hydroxylated (001) surface of anatase TiO2 with 4.7 terminal OH groups per nm², surface Ti atom (bonded to 5 O, and to I of the adsorbate; 1.6 Å below the adsorbate-free surface's top heavy atom; one of 3 alike) beside intact adsorbed HfI4, at a coverage of 0.78/nm²; PBEsol ΔSCF on r2SCAN+rVV10 geometries (remark: its lab check passed, but had no case like this; the real surface's full reconstruction is left out; its calibration, in a metal, may not carry over; less sure, as electrons probably drifted into a level that the hole pulls down; less sure for a transition metal in a compound); Ti 2p3/2 BE (vs. E_vac of the adsorbate-free surface, one-point calibration to experiment) 462.65 eV
pristine C54 TiSi2(001), surface Ti atom (bonded to 6 Si, and to O, Cl and Mo of the adsorbate; 0.1 Å above the adsorbate-free surface's top heavy atom) beside reacted MoOCl4 (split into Cl2Mo (on Si and Ti), O (on Si and Ti) and 2 × Cl (on Ti)), at a coverage of 0.64/nm²; PBEsol ΔSCF on r2SCAN+rVV10 geometries (remark: its lab check passed, but had no case like this; the thin slab distorts; the surface is metastable, as it has a lower form; its calibration, in a metal, may not carry over; other products may be lower); binding energy of the Ti 2p3/2 photoemission line (zero at the Fermi level, calibrated using one measured line) 454.08 eV